Calculated properties

Q: What does GGA-PBEsol give for polar orthorhombic (Pca21) Hf0.5Zr0.5O2 with V on 12.5% of the cation sites and N on 6.25% of the anion sites (stress-free, one quasi-random Hf14Zr14V4O60N4 cell, uniform polarization reversal with oxygen crossing the cation planes, through Pbcm) (remark: the same calculation in r2SCAN+rVV10 missed its lab check; real films switch at far lower fields)?
A: The intrinsic coercive field from the path's steepest slope (forward) is 18.8 MV/cm and the intrinsic coercive field from the path's steepest slope (backward) is 11.8 MV/cm.

Q: What does r²SCAN give for lanthanum-doped wurtzite Al0.75Sc0.25N (8.33% of cation sites) ((0001) film at +2% biaxial strain, one quasi-random Al32Sc12La4N48 cell, uniform polarization reversal through the layered hexagonal structure) (remark: the same calculation in r2SCAN+rVV10 missed its lab check; real films switch at far lower fields)?
A: The intrinsic coercive field from the path's steepest slope (forward) is 21.7 MV/cm and the intrinsic coercive field from the path's steepest slope (backward) is 20.8 MV/cm.